Calculated properties

We ran MACE-MPA-0 (machine-learned potential) on Sr2FeNiO6 (P4/mmm) and found that its softest optical mode frequency at q = 0 (negative if unstable) is 89.80 cm^-1.